Calculated properties

Task: estimate the result of a mean-field microkinetic model on optB88-vdW//rev-vdW-DF2 (worse than guessing on published processes) for the thermal ALD recipe for Ru on Ru(10-11) (Ru(acac)3 dose, purge, N2H4 dose, purge) (doses: 10 Pa for 2 s then 100 Pa for 10 s, with 5 s purges, acac: acetylacetonate) (remark: this model missed its lab check; the precursor already loosens a ligand as it lands; the model has no sink for the precursor's carbon, so any that stays limits growth; no growth of Ru, with solid C favoured; that may be false, as this functional puts deposition too far uphill).
Answer: net Ru growth per cycle (100 °C) 0.00 atoms/nm² and net Ru growth per cycle (200 °C) 0.00 atoms/nm²